DFT results

The band of the Si-O stretch of OH bonded to Si (one mode per cell) at the reacting site after the step O-H* + Ru(EtCp)(dmpd) → O-Ru(EtCp)* + Hdmpd (dmpd = 2,4-dimethylpentadienyl) on SiO2(101) (α-cristobalite, 4.9 single silanols/nm²) (1.6 nm² per periodic cell) was studied in PBEsol (remark: not checked against measurements; the product may have lower forms), where its infrared intensity per cell for polarization perpendicular to the surface equals 44 km/mol.